First-principles data

Task: estimate the DFT-r2SCAN result for rhombohedral ordered Ta0.5Nb0.5C (No. 160).
Answer: volume per atom 11.4 Å3/atom

Task: estimate the r²SCAN+D3(BJ) result for tetragonal O1 Te1 Zr1 (No. 129).
Answer: computed band gap 0.85 eV